Simulation summary

RPBE on r²SCAN geometries gives vacancy-mediated Sc diffusion in Re (P63/mmc) (substitutional on the Re site, paired with V_Re) (remark: the same calculation in r2SCAN missed its lab check on differences between solutes) an E_a for diffusion, equilibrium c_v of 4.19 eV and an activation energy of diffusion at a fixed vacancy concentration of 1.06 eV.

optB86b-vdW on r²SCAN geometries gives vacancy-mediated Sn diffusion in W2C (P-31m) (substitutional on the W site, paired with a W vacancy, chemical potentials limited by the elemental phases or spontaneous vacancy formation, competing compounds neglected) (remark: the same calculation in r2SCAN missed its lab check; diffusion in real samples may be far faster) an activation energy of diffusion with equilibrium vacancies, W-rich of 3.99 eV and an activation energy of diffusion with equilibrium vacancies, C-rich of 3.91 eV.

optB86b-vdW on r²SCAN geometries gives vacancy-mediated Zr diffusion in NbC (Fm-3m) (substitutional on the Nb site, paired with a Nb vacancy, chemical potentials limited by the elemental phases or spontaneous vacancy formation, competing compounds neglected) (remark: the same calculation in r2SCAN missed its lab check; diffusion in real samples may be far faster) an activation energy of diffusion with equilibrium vacancies, Nb-rich of 8.66 eV and an activation energy of diffusion with equilibrium vacancies, C-rich of 8.53 eV.

optB86b-vdW on r²SCAN geometries predicts that La migration by the vacancy mechanism in CoSi2 (Fm-3m) (on Si's site, paired with a vacancy of Si, rich limits set by the pure elements or spontaneous vacancies, ignoring other compounds) (remark: the same calculation in r2SCAN missed its lab check; a structure wasn't relaxed in its final electronic state; an upper bound; diffusion in real samples may be far faster) has an activation energy of diffusion with equilibrium vacancies, Co-rich of 1.19 eV and an activation energy of diffusion with equilibrium vacancies, Si-rich of 1.86 eV.

RPBE on r²SCAN geometries gives vacancy-mediated Sc diffusion in Ni2Si (Pnma) (at a Ni lattice site with a paired Ni vacancy, cell axes ordered b < a < c, rich limits bounded by the pure elements or by spontaneously forming vacancies, no competing compounds included) (remark: the same calculation in r2SCAN missed its lab check; diffusion in real samples may be far faster) an activation energy of diffusion with equilibrium vacancies, Ni-rich of 2.54 eV and an activation energy of diffusion with equilibrium vacancies, Si-rich of 1.77 eV.

DFT-r2SCAN predicts that vacancy-mediated Ga diffusion in Al3Ru2 (I4/mmm) (substitutional on the Ru site, paired with a Ru vacancy, chemical potentials limited by the elemental phases or spontaneous vacancy formation, competing compounds neglected) (remark: this method missed its lab check; an upper bound; diffusion in real samples may be far faster) has an activation energy of diffusion with equilibrium vacancies, Ru-rich of 5.58 eV and an activation energy of diffusion with equilibrium vacancies, Al-rich of 3.66 eV.

PBEsol on r²SCAN geometries gives vacancy-mediated In diffusion in TaN (P-6m2) (substitutional on the N site, paired with a N vacancy, chemical potentials limited by the elemental phases or spontaneous vacancy formation, competing compounds neglected) (remark: the same calculation in r2SCAN missed its lab check; may not be converged with the cell's size; a structure wasn't relaxed in its final electronic state; diffusion in real samples may be far faster) an activation energy of diffusion with equilibrium vacancies, Ta-rich of 5.34 eV and an activation energy of diffusion with equilibrium vacancies, N-rich of 8.00 eV.

DFT-r2SCAN gives vacancy-mediated Sb diffusion in TiN (Fm-3m) (substitutional on the Ti site, paired with a Ti vacancy, chemical potentials limited by the elemental phases or spontaneous vacancy formation, competing compounds neglected) (remark: this method missed its lab check; diffusion in real samples may be far faster) an activation energy of diffusion with equilibrium vacancies, Ti-rich of 5.60 eV and an activation energy of diffusion with equilibrium vacancies, N-rich of 3.39 eV.